Computed values

Formula	Case	Theory	Remark	Result
clean Ru(0001)	reaction Hf(NMe2)4 → C8H23HfN4* + H* (by C-H scission; Hf(NMe2)4 = tetrakis(dimethylamido)hafnium) at a full inhibitor layer of HCOOH (bound by HCOOH → CHO2* + ½ H2; 7.6 per nm²), less one molecule per cell,, A = 1.57 nm², P = 10 Pa	transition-state theory on r2SCAN+rVV10	not checked against measurements; the inhibitors move aside, over an unknown barrier; with estimated vibrations	Arrhenius activation energy for reaction from the adsorbed state (250 °C) 0.30 eV; log10(A / s⁻¹) for the reaction from the adsorbed state at 250 °C 8.6; base-10 logarithm of the unimolecular rate constant from the adsorbed state in s⁻¹ at 250 °C 5.7; base-10 logarithm of the reverse rate coefficient in s⁻¹ at 250 °C 7.2; base-10 logarithm of the reactive sticking coefficient, 250 °C -5.3
amorphous HfO₂ with 6.7 OH/nm²	reaction O-H* + HfCp(NMe2)3 → O-Hf(C5H5)(NMe2)2* + HNMe2 (HfCp(NMe2)3 = (cyclopentadienyl)tris(dimethylamido)hafnium) at a full inhibitor layer of pivalic acid (bound by tBuCOOH + OH* → C5H9O2* + H2O; 3.3 per nm²), A = 1.19 nm², P = 10 Pa	transition-state theory on rev-vdW-DF2//r2SCAN+rVV10	not checked against measurements; a surface atom is drawn up, over an unknown barrier; an unconfirmed saddle; one patch of a glass that a learned potential made; with estimated vibrations	Arrhenius activation energy for reaction from the adsorbed state (250 °C) 2.60 eV; base-10 logarithm of the unimolecular rate constant from the adsorbed state in s⁻¹ at 250 °C -17.0; base-10 logarithm of the reverse rate coefficient in s⁻¹ at 250 °C 8.1; base-10 logarithm of the reactive sticking coefficient, 250 °C -31.4
amorphous SiO₂ with 4.1 OH/nm²	reaction C2H2N3* + H2O → triazole + OH* at a full inhibitor layer of 1,2,4-triazole (bound by triazole + OH* → C2H2N3* + H2O; 3.4 per nm²), A = 1.45 nm², P = 10 Pa	transition-state theory on r2SCAN+rVV10	this method missed its lab check on layers' densities and losses; one patch of a glass that a learned potential made; the slab has a lower form	Arrhenius activation energy for reaction from the adsorbed state (250 °C) 0.23 eV; log10(A / s⁻¹) for the reaction from the adsorbed state at 250 °C 13.2; base-10 logarithm of the unimolecular rate constant from the adsorbed state in s⁻¹ at 250 °C 11.0; base-10 logarithm of the reverse rate coefficient in s⁻¹ at 250 °C 6.2; Ea,des of the gaseous product at 250 °C (Arrhenius) 0.54 eV; log₁₀ of the Arrhenius prefactor for desorption of the gaseous reaction product, in s⁻¹, at 250 °C 16.7
amorphous Al₂O₃ with 7.2 OH/nm²	reaction OH* + pyrrole → NC4H4* + H2O, A = 1.11 nm², P = 10 Pa	transition-state theory on ωB97M-V//r2SCAN+rVV10	r2SCAN+rVV10 missed its lab check on sticking probabilities; includes a surface proton's move; one patch of a glass that a learned potential made; other bonds change too; the slab has a lower form	Arrhenius activation energy for reaction from the adsorbed state (250 °C) 0.98 eV; base-10 logarithm of the unimolecular rate constant from the adsorbed state in s⁻¹ at 250 °C 2.1
amorphous Si₃N₄ film surface with NH₂ and NH site densities of 4.3 and 4.3 nm⁻², respectively	reaction N-H* + Ru(EtCp)2 → N-Ru(EtCp)* + EtCpH (Ru(EtCp)2 = bis(ethylcyclopentadienyl)ruthenium) at a full inhibitor layer of hexafluoroacetylacetone (enol) (bound by Hhfac + NH2* → C5HO2F6* + NH3; 1.7 per nm²), less one molecule per cell,, A = 1.16 nm², P = 10 Pa	transition-state theory on optB88-vdW//r2SCAN+rVV10	not checked against measurements; its edge-sharing tetrahedra may be unusually reactive; one patch of a glass that a learned potential made; the slab has a lower form; with estimated vibrations	Arrhenius activation energy for reaction from the adsorbed state (250 °C) 2.38 eV; base-10 logarithm of the unimolecular rate constant from the adsorbed state in s⁻¹ at 250 °C -10.0; base-10 logarithm of the reverse rate coefficient in s⁻¹ at 250 °C 5.6; Ea,des of the gaseous product at 250 °C (Arrhenius) 1.35 eV; decadic logarithm of the rate constant for release of the gaseous product from the surface in s⁻¹ at 250 °C 5.4; base-10 logarithm of the reactive sticking coefficient, 250 °C -15.4
amorphous WO₃, OH coverage 4.1 nm⁻² (native WOx model)	reaction O-[C3H9Si]* + Hf(NMe2)4 → O-Hf(NMe2)3* + [C3H9Si]NMe2 (Hf(NMe2)4 = tetrakis(dimethylamido)hafnium) at a full inhibitor layer of (dimethylamino)trimethylsilane (bound by SiMe3(NMe2) + H* → SiC3H9* + C2H7N; 2.7 per nm²), A = 1.46 nm², P = 10 Pa	transition-state theory on HSE06-D3(BJ)//r2SCAN+rVV10	not checked against measurements; a lower path may exist; a surface atom is drawn up, over an unknown barrier; an unconfirmed saddle; one patch of a glass that a learned potential made; with estimated vibrations	Arrhenius activation energy for reaction from the adsorbed state (250 °C) 2.31 eV; base-10 logarithm of the unimolecular rate constant from the adsorbed state in s⁻¹ at 250 °C -12.7; base-10 logarithm of the reverse rate coefficient in s⁻¹ at 250 °C 2.7; base-10 logarithm of the reactive sticking coefficient, 250 °C -25.6
bare W(110)	reaction Mo(NtBu)2(NMe2)2 → Mo(NtBu)2(NMe2)* + NMe2* (Mo(NtBu)2(NMe2)2 = bis(tert-butylimido)bis(dimethylamido)molybdenum) at a full inhibitor layer of butanethiol (bound by BuSH → C4H9* + S* + ½ H2; 2.7 per nm²), 1.48 nm² cell, gas at 10 Pa	transition-state theory on rev-vdW-DF2//r2SCAN+rVV10	not checked against measurements; an unconfirmed saddle; the inhibitors move aside, over an unknown barrier; with estimated vibrations	Arrhenius activation energy for reaction from the adsorbed state (250 °C) 1.62 eV; base-10 logarithm of the unimolecular rate constant from the adsorbed state in s⁻¹ at 250 °C -6.3; base-10 logarithm of the reverse rate coefficient in s⁻¹ at 250 °C 5.4; log10 of the forward rate per site in s⁻¹ at 250 °C, ignoring the reverse reaction -15.9
dimerized Si(100)-(2×1) surface saturated with one H atom per dimer atom	reaction Si-H* + HfCp2Cl2 → Si-Cl* + HfH(C5H5)2Cl (HfCp2Cl2 = dichlorobis(cyclopentadienyl)hafnium), A = 1.18 nm², P = 10 Pa	transition-state theory on HSE06-D3(BJ)//r2SCAN+rVV10	r2SCAN+rVV10 missed its lab check on sticking probabilities	Arrhenius activation energy for reaction from the adsorbed state (250 °C) 1.28 eV; base-10 logarithm of the unimolecular rate constant from the adsorbed state in s⁻¹ at 250 °C -0.2; base-10 logarithm of the reverse rate coefficient in s⁻¹ at 250 °C 7.2; base-10 logarithm of the reactive sticking coefficient, 250 °C -11.6